DFT results

## gas-phase dissociative electron attachment e⁻ + ZrCl3(OSiMe3) → ZrCl2(OSiMe3)⁻ + Cl
PBE0-D3(BJ)//ωB97X-D3(BJ) results
remark: not checked against measurements
thermochemical threshold energy at 0 K: 4.12 eV

## appearance of H⁺ from gaseous C2H5I under electron impact (co-products: CH2ICH2 + 2 e⁻), parent molecule: iodoethane
r2SCAN-D4//ωB97X-D3(BJ) results
thermochemical threshold energy at 0 K: 17.41 eV

## gas-phase dissociative ionization e⁻ + MnCp(OH) → Mn(OH) + Cp⁺ + 2 e⁻
B2GP-PLYP-D3(BJ)//ωB97X-D3(BJ) results
remark: not checked against measurements
thermochemical threshold energy at 0 K: 11.48 eV

## dissociative ionization of gaseous Te(SiH3)Cl to TeCl⁺ + SiH3 + 2e⁻ by electron impact
ωB97M-V//ωB97X-D3(BJ) results
remark: not checked against measurements
thermochemical threshold energy at 0 K: 11.41 eV